DFT results

hcp Mg, biaxial ε_∥ = +1.5%, (0001) plane by EAM (force field) (remark: without LO-TO splitting) -> highest zone-center phonon frequency 254 cm-1; vs expt.: unstrained Mg (hcp, P63/mmc): highest zone-centre phonon 7.23 THz (290 K, Γ3+ mode, from force-constant fit to measured phonon data)
potassium palladium carbide (K₂PdC₂) [P-3m1, No. 164], [0001] axis strained uniaxially by +1% by GGA-PBE (remark: doubtful) -> hole mass (harmonic mean over directions) 0.763 m_e
AlB2-type TiB₂ [P6/mmm, No. 191], [1-100] axis strained uniaxially by +1.2% by r²SCAN -> theoretical band gap 0.00 eV; vs expt.: unstrained TiB2 (P6/mmm): band gap 0 eV (a metal, no gap)
3C-SiC [F-43m, No. 216] by rSCAN -> hole mass (harmonic mean over directions) 0.480 m_e; vs expt.: hole mass 0.45 m_e (3C)
Al₃P₂Sb [I-4m2, No. 119], biaxial ε_∥ = +1.6%, (001) plane by HSE06@PBE -> theoretical smallest direct gap 1.804 eV
c-BN, P = 6 GPa by PBEsol on HSE06 bands with spin–orbit coupling -> electron mobility at 300 K (mean over directions) 1301 cm²/(V s), hole mobility at 300 K (mean over directions) 382.7 cm²/(V s); vs expt.: BN (cubic, F-43m) at ambient pressure: hole mobility 500 cm²/(V s) (300 K); BN (zincblende, F-43m): electron mobility 200 cm²/(V s) (n-type, highest achieved, donor density 6e16 cm-3)
Al₂PSb [P-4m2, No. 115], [001] axis strained uniaxially by +0.75% by PBE+D3 -> hole mass (harmonic mean over directions) 0.240 m_e
NaTl-type LiAl, +3% [111] uniaxial strain, lateral dimensions fixed by r²SCAN -> theoretical band gap 0.00 eV; vs expt.: unstrained LiAl (NaTl type, Fd-3m): band gap 0 eV (metallic, no gap)